compound  symmetry  system  experiment  theory  remark  result
A15 V$_{3}$Si  Pm$\bar{3}$n  -  -  WC  -  density of states within about 0.2 eV of the Fermi energy 1.571 states/eV per atom
B19 IrW  Pmma  -  -  LDA  -  density of states within about 0.2 eV of the Fermi energy 0.604 states/eV per atom; average electron speed at the Fermi level 5.997 10⁵ m/s
In4AsP3  Pm-3m  +2% uniaxial strain along [110]  -  r²SCAN  -  density of states within about 0.2 eV of the Fermi energy 0.556 states/eV per atom; E(ε) − E(0) 2.502 meV atom⁻¹; uniaxial stress (tension positive) 1.852 GPa
PdTe2  Pnnm  -  -  r²SCAN  -  density of states within about 0.2 eV of the Fermi energy 0.517 states/eV per atom
PtRh  P4/mmm  -  -  LDA  -  density of states within about 0.2 eV of the Fermi energy 1.688 states/eV per atom; average electron speed at the Fermi level 4.049 10⁵ m/s
Sc3Te2Se  P-3m1  -4.5% uniaxial strain along [0001]  -  SCAN  -  density of states within about 0.2 eV of the Fermi energy 0.684 states/eV per atom
AgBaAs  P-6m2  -  -  LDA  -  density of states within about 0.2 eV of the Fermi energy 0.230 states/eV per atom; average electron speed at the Fermi level 2.014 10⁵ m/s; arithmetic mean of the Voigt and Reuss shear moduli 33.06 GPa; modulus of elasticity (Hill average) 83.50 GPa; c$_{11}$ 125.7 GPa; c$_{12}$ 49.93 GPa
VFeF6  R-3  -1% biaxial strain in the (0001) plane  -  MS-PBEl  -  density of states within about 0.2 eV of the Fermi energy 0.650 states/eV per atom; spin polarization near the Fermi level -100 %; highest spin moment of any atom 4.076 Bohr magnetons
NiW  Pmma  -  -  MS-PBEl  -  density of states within about 0.2 eV of the Fermi energy 0.790 states/eV per atom; average electron speed at the Fermi level 3.588 10⁵ m/s
IrRu$_{3}$  P6$_{3}$/mmc  -  -  HSE06  -  density of states within about 0.2 eV of the Fermi energy 0.700 states/eV per atom
MgAu2Sn  Pm  -  -  WC  -  density of states within about 0.2 eV of the Fermi energy 0.329 states/eV per atom; average electron speed at the Fermi level 8.773 10⁵ m/s
Ti2Te  P63/mmc  on the lattice of Pt2Te  -  HISS  -  density of states within about 0.2 eV of the Fermi energy 0.702 states/eV per atom; spin polarization near the Fermi level -39.83 %; highest spin moment of any atom 1.026 Bohr magnetons
Cu4SSeTe2  P3m1, No. 156  -  -  HISS+SOC  -  density of states within about 0.2 eV of the Fermi energy 0.562 states/eV per atom
Cr$_{5}$Ti  C2/m  (010) biaxial strain, ε$_{∥}$ = -2.4%, ε$_{⊥}$ = 0  -  LDA  -  density of states within about 0.2 eV of the Fermi energy 0.634 states/eV per atom
Mg$_{4}$SrRb  F$\bar{4}$3m  -  -  WC  doubtful  density of states within about 0.2 eV of the Fermi energy 0.793 states/eV per atom
Zr6Al2P  P-62m  -  -  r2SCAN+D3(BJ)  -  density of states within about 0.2 eV of the Fermi energy 0.909 states/eV per atom
AlYLaMg  F$\bar{4}$3m  -  -  MS1  -  density of states within about 0.2 eV of the Fermi energy 0.568 states/eV per atom; average electron speed at the Fermi level 3.274 10⁵ m/s
Pd$_{5}$Zr  Cmmm  -  -  r²SCAN  -  density of states within about 0.2 eV of the Fermi energy 0.345 states/eV per atom
LiPtTi$_{4}$  P4/mmm  -2.4% (110) biaxial strain  -  r²SCAN  -  density of states within about 0.2 eV of the Fermi energy 0.532 states/eV per atom; E(ε) − E(0) 8.688 meV atom⁻¹; avg. in-plane stress (+ = tension) -3.620 GPa
GaCuPdBa  R3m  -  -  HSE12s  -  density of states within about 0.2 eV of the Fermi energy 0.595 states/eV per atom; average electron speed at the Fermi level 5.473 10⁵ m/s
ZrLaGe  P4/nmm  -  -  r²SCAN  -  density of states within about 0.2 eV of the Fermi energy 1.259 states/eV per atom; orientationally averaged unscreened plasma frequency 2.575 eV; Drude ħω_p (ab-plane component) 2.970 eV; Drude plasma frequency for light polarized along c 1.499 eV; direction-averaged resistivity scaling figure of merit (ρ$_{0λ}$) 18.37 10⁻¹⁶ Ω m²; resistivity–mean free path product in the basal plane 13.96 10⁻¹⁶ Ω m²
In$_{4}$Mo  Im$\bar{3}$m  -  -  optB86b-vdW+SOC  -  density of states within about 0.2 eV of the Fermi energy 0.095 states/eV per atom
FeMnLaGe$_{2}$  I$\bar{4}$m2  -  -  LAK  -  density of states within about 0.2 eV of the Fermi energy 0.549 states/eV per atom; spin polarization near the Fermi level -48.26 %; highest spin moment of any atom 3.781 Bohr magnetons
CsCl-type CuPd  -  under 12 GPa  -  SCAN  -  density of states within about 0.2 eV of the Fermi energy 0.843 states/eV per atom; average electron speed at the Fermi level 3.482 10⁵ m/s
Ge$_{4}$AsP$_{3}$  I4mm  -  -  r2SCAN+SOC  -  density of states within about 0.2 eV of the Fermi energy 0.200 states/eV per atom
Cu$_{3}$GeS$_{4}$  I$\bar{4}$2m  using the Ag$_{3}$GeS$_{4}$ cell parameters  -  rev-vdW-DF2  -  density of states within about 0.2 eV of the Fermi energy 0.792 states/eV per atom
ZrTi$_{3}$  Pmm2  -  -  r²SCAN  -  density of states within about 0.2 eV of the Fermi energy 0.997 states/eV per atom; average electron speed at the Fermi level 2.665 10⁵ m/s; orientationally averaged unscreened plasma frequency 3.589 eV; direction-averaged resistivity scaling figure of merit (ρ$_{0λ}$) 13.66 10⁻¹⁶ Ω m²
2H-VSe$_{2}$  P6$_{3}$/mmc  -  -  LDA (VWN)  -  density of states within about 0.2 eV of the Fermi energy 0.674 states/eV per atom; spin polarization near the Fermi level -21.82 %; highest spin moment of any atom 0.624 Bohr magnetons
Pt  -  -0.5% (110) biaxial strain  unstrained Pt (fcc, Fm-3m): plasma energy 5.15 eV (optical)  PBEsol  -  density of states within about 0.2 eV of the Fermi energy 1.755 states/eV per atom; average electron speed at the Fermi level 4.387 10⁵ m/s; orientationally averaged unscreened plasma frequency 8.893 eV; direction-averaged resistivity scaling figure of merit (ρ$_{0λ}$) 3.486 10⁻¹⁶ Ω m²; E(ε) − E(0) 0.670 meV atom⁻¹; avg. in-plane stress (+ = tension) -1.513 GPa
BaIr2BAs  I4mm  -  -  PBEsol  -  density of states within about 0.2 eV of the Fermi energy 0.275 states/eV per atom; arithmetic mean of the Voigt and Reuss shear moduli 62.60 GPa; modulus of elasticity (Hill average) 155.9 GPa; c$_{11}$ 243.6 GPa; c$_{12}$ 99.93 GPa; c$_{13}$ 51.58 GPa
V3B4  Immm  on the lattice of Ti3B4  -  r2SCAN+rVV10+SOC  -  density of states within about 0.2 eV of the Fermi energy 0.485 states/eV per atom
In$_{4}$CuAg  P4/mmm  -  -  r2SCAN+D3(BJ)  -  density of states within about 0.2 eV of the Fermi energy 0.327 states/eV per atom